* B diffusion along the Σ11 (332)[1-10] symmetric tilt grain boundary in bcc W: RPBE (remark: the same calculation in r2SCAN missed its lab check) activation energy for migration of interstitial B along [1$\bar{1}$0] 2.32 eV, activation energy for migration of interstitial B along [11$\bar{3}$] 1.00 eV
* B diffusion along the coincidence interface of Ru(0001) with Si-terminated 3C-SiC(111), matched at 4:3 surface cells, rotated by 30°, SiC strained by 1.4% and 1.4%: r2SCAN (remark: this method missed its lab check; an idealized interface) activation energy for migration of interstitial B along [2$\bar{1}$$\bar{1}$0] 2.15 eV, activation energy for migration of interstitial B along [01$\bar{1}$0] 2.15 eV
* B diffusion along the coincidence interface of Rh(111) with TiN(001), matched at 16:11 surface cells, rotated by 4.3°, TiN strained by 2.4% and -0.8%: RPBE (remark: the same calculation in r2SCAN missed its lab check; an idealized interface) activation energy for migration of interstitial B along [$\bar{1}$01] 1.85 eV, activation energy for migration of interstitial B along [1$\bar{2}$1] 1.85 eV